NiAl3 (Pnma) | r²SCAN | shear elastic modulus 73.6 GPa | Young's modulus of elasticity 185 GPa | Poisson's ratio 0.26 | density ρ 4.05 g/cm³ | bulk modulus 126 GPa | universal anisotropy index (5G_V/GR + KV/KR − 6) 0.08 [experiment: Young's modulus 143 GPa, density 3.957 g/cm³ (X-ray)]
Sc3Au2Sn3 (P-62m, #189) | r²SCAN | free-carrier plasma energy without interband screening 4.01 eV | minimum Drude plasma frequency over polarization directions 3.46 eV | energy of the lowest plasmon mode 13.00 eV | plasmonic figure of merit −ε′/ε″ at 633 nm 0.16 | solar energy absorption of an opaque layer 40 % | visible transmittance T_vis at a film thickness of 10 nm 24 %
Ag5PTe6 (C2/m, #12) | r2SCAN+rVV10 | Ag 4d projected DOS at the Fermi level (states/eV per Ag atom) 0.15 | P 3p projected DOS at the Fermi level (states/eV per P atom) 0.15 | Te 5s projected DOS at the Fermi level (states/eV per Te atom) 0.014 | Te 5p projected DOS at the Fermi level (states/eV per Te atom) 0.70
CeCrTiO6 (P42nm, #102) | HSE | calculated band gap Eg 1.70 eV
Hf3Ti3GaSb2 (P-62m, #189) | r²SCAN | average net Bader charge per Hf atom 1.02 e | average net Bader charge per Ti atom 0.96 e | average net Bader charge per Ga atom -2.03 e | average net Bader charge per Sb atom -1.96 e
C13H17NO2Se (P-1, #2) | r2SCAN+rVV10 | number of electrons in occupied 2p states per C atom 2.8 | carbon 2p band centre (filled states only, valence band top at zero) -5.49 eV | number of electrons in occupied 1s states per H atom 0.7 | hydrogen 1s band centre (filled states only, valence band top at zero) -5.81 eV | number of electrons in occupied 2p states per O atom 4.3 | oxygen 2p band centre (filled states only, valence band top at zero) -5.08 eV
Tl3NpI2Br6 (C2/m, #12) | r2SCAN+U | ΔEf -1.10 eV per atom
Ni4PdAlAs (P4/mmm, #123) | r²SCAN | ε2^inter(0.5 eV) 24 | ε2^inter(0.75 eV) 39 | ε2^inter(1 eV) 68 | ε2^inter(1.25 eV) 54 | ε2^inter(1.5 eV) 43 | ε2^inter(2 eV) 23
Ti6In2P (P-62m, #189) | r²SCAN | volume 17.6 Å³ per atom
La3Ni7Ga2 (R-3m) | r²SCAN | principal component of the electric field gradient at the gallium site -7.31 ×10²¹ V/m² | gallium electric field gradient (EFG) asymmetry parameter 0.00 | Ga quadrupolar coupling constant CQ (absolute value) 30.2 MHz | Ga NQR frequency ν_NQR (highest line) 15.1 MHz
Mo5NiIr4 (P4/mmm, #123) | r²SCAN | on-site magnetic moment m_Ni 0.42 Bohr magnetons
Eu4Ge4O11 (Cmm2) | r²SCAN | magnetic polarization J 1.35 T | spin polarization at the Fermi level 95 %